With PET-OMat-S (machine-learned potential), we obtain for Hᵢ (q = 0) in VCuAl (I4mm, tetragonal) (27-atom cell, from the pure elements) a defect formation enthalpy ΔH_f of -0.09 eV.

Calculations on Nᵢ (q = 0) in Ti₂NbCo₂Al₃ (Pmm2, orthorhombic) (32-atom cell, from the pure elements) with DFT (r2SCAN) (remark: doubtful) yield a defect formation enthalpy ΔH_f of -2.21 eV.

With r2SCAN+D3(BJ)-ATM, we obtain for a neutral Ge-on-Nb antisite in ScGeNbO6 (P42nm) (36-atom cell, from the pure elements) a defect formation enthalpy ΔH_f of 6.14 eV.

Calculations on Pd_Ge (q = 0) in Sr₂Pd₃Ge (R3̄m, rhombohedral) (24-atom cell, from the pure elements) with SG4 yield a defect formation enthalpy ΔH_f of 0.28 eV.